DFT results

B2GP-PLYP-D3(BJ)//ωB97X-D3(BJ) predicts that the gas-phase dissociative electron attachment e⁻ + Ta(NEt)F3 → Ta(NEt)F2 + F⁻ (remark: not checked against measurements) has a thermochemical threshold energy at 0 K of 3.15 eV.
LC-ωPBE-D3(BJ)/SMD//B3LYP-D4 predicts that H2PO4⁻-assisted hydrolysis of the Si–O bond in Si(OH)F2-OSiH3 (SiO2 cluster model) in aqueous solution (associative pathway, 3 additional explicit waters, etchant concentration 1 mol/L) (remark: this method missed its lab check) has a Gibbs energy barrier at 25 °C (largest rise from the reactants or any minimum reached first) of 38.6 kJ/mol and a log10 of the Eyring rate per bond in s⁻¹ (25 °C, 1 mol/L of etchant) of 6.0.
ωB97M(2) with measured sublimation enthalpies and rev-vdW-DF2's formation energy of the solid gives the reaction W(CH3)6(g) + 2 SiH3CH3(g) → WSi2(s) + C2H6(g) + 6 CH4(g) (remark: the same calculation in ωB97M-V missed its lab check) a reaction enthalpy at 298 K of -8.18 eV.
RPBE//r2SCAN+rVV10 gives the reaction Zn* + 2 F* + 2 Hhfac(g) → Zn vacancy + Zn(hfac)2(g) + 2 HF(g) at a top Zn atom (originally bonded to 4 F and 1 O) on F-terminated wurtzite ZnO(10-10) with 11.9 F/nm² (surface unit cell of 1.34 nm²) (remark: r2SCAN+rVV10 missed its lab check on which materials etch; a structure isn't fully relaxed; the surface is metastable, as it has a lower form) an overall reaction energy per atom removed of 0.69 eV.